First-principles data

La6GaSn2 (space group P-62m), (10-10) surface, 7.1 Å film | DFT-PBEsol | work function: 2.9 eV
Ag3Ga2 (space group R-3), (10-11)-oriented surface, film thickness 12.0 Å | DFT-HSE06 | work function: 4.3 eV
W6Mo (space group I4/mmm), (100)-oriented surface, film thickness 7.9 Å | DFT-r2SCAN (remark: doubtful: the cells may differ in a second way, such as a distortion that only some of them made, so their differences needn't come from the stated change) | work function: 4.1 eV
FeCo3Ga2 (space group P4/mmm), (101)-oriented surface, film thickness 5.4 Å | DFT-PBEsol | work function: 4.3 eV
Co3Al4 (space group R-3m), (10-11)-oriented surface, film thickness 10.2 Å | DFT-r2SCAN | work function: 4.1 eV
Ca4AuSnN2 (space group Amm2), (110) surface, 4.3 Å film | DFT-HSE06 | work function: 3.2 eV
BaPt2InSn (space group P2_1/m), (010)-oriented surface, film thickness 9.3 Å | WC | work function: 3.3 eV
NiCu2Al (space group I-4m2), (100)-oriented surface, film thickness 7.2 Å | WC | work function: 4.6 eV
Ti3Te (space group Pm-3m), (111)-oriented surface, film thickness 11.8 Å | r2SCAN+SOC | work function: 3.8 eV
BaNi3 (space group R-3m), (11-20) surface, 10.2 Å film | HISS (remark: doubtful: the cells may be in different spin or electronic states, so their differences needn't come from the stated change) | work function: 2.6 eV
Ti2PS2 (space group R-3m), sheet, 1 layer | DFT (LDA) | work function: 5.8 eV
Mg5Rh4In (space group P4/mmm), (110)-oriented surface, film thickness 6.6 Å | DFT-PBEsol | work function: 4.3 eV
Fe2CoPt3 (space group Cmmm), (010)-oriented surface, film thickness 5.7 Å | DFT-r2SCAN | work function: 5.0 eV
RuIr2Co, film with its surfaces parallel to the (100) planes, ~8 Å thick ({110} of the parent tetragonal lattice), outermost Ru replaced by Ni | HISS (remark: doubtful) | work function: 4.6 eV
ZrPd2Al5 (space group I4/mmm), (100) surface, 10.2 Å film | DFT-HSE06 | work function: 4.5 eV
Ti2Ru3Ga (space group P-3m1), (10-10)-oriented surface, film thickness 11.1 Å | rev-vdW-DF2 | work function: 4.4 eV
Hf6AgSb2 (space group P-62m), (10-10)-oriented surface, film thickness 13.3 Å | HSE12s | work function: 4.0 eV
CaNi2SiAs (space group I4mm), (100) surface, 4.0 Å film | DFT-HSE06 | work function: 4.1 eV
Au3Ag7 (space group C2/m), (110)-oriented surface, film thickness 7.8 Å | DFT-PBEsol | work function: 4.4 eV
Ta2NbMo3 (space group P4/mmm), (110)-oriented surface, film thickness 4.5 Å | DFT-r2SCAN | work function: 4.5 eV
Fe4Ni5 (space group Immm), (010)-oriented surface, film thickness 17.6 Å | DFT-r2SCAN (remark: doubtful: a label or description may not fit the structure that was computed) | work function: 4.2 eV
Zr8CN2 (space group C2/m), (001) surface, 14.6 Å film | vdW-DF2 | work function: 3.3 eV
MgIrZn2 (space group I-4m2), (100) surface, 3.8 Å film | DFT-PBEsol | work function: 3.6 eV
TaPd (space group P4/mmm), (110)-oriented surface, film thickness 11.8 Å | DFT-HSE06 | work function: 4.2 eV
MgNbZn2 (space group P4/mmm), (110)-oriented surface, film thickness 8.3 Å | mBEEF | work function: 4.1 eV
Nb3Ru (space group Cmcm), (001)-oriented surface, film thickness 9.0 Å | DFT-r2SCAN | work function: 4.4 eV
NbRuCu (space group I4mm), (110)-oriented surface, film thickness 4.6 Å | DFT-PBEsol | work function: 4.7 eV
Y3ZnN (space group Cmcm), (100)-oriented surface, film thickness 7.0 Å | DFT-PBEsol | work function: 2.6 eV
UWC2 (space group Pnma), (100)-oriented surface, film thickness 11.2 Å | r2SCAN+rVV10+SOC | work function: 3.9 eV
Pd4AuSn (space group C2/m), (100)-oriented surface, film thickness 16.7 Å | OFR2 | work function: 4.5 eV
VAu3 (space group P4/nmm), (100)-oriented surface, film thickness 9.3 Å | DFT-HSE06 | work function: 4.7 eV
Pd6Au3In2Sb (space group Immm), (001)-oriented surface, film thickness 6.4 Å | DFT-PBEsol | work function: 4.7 eV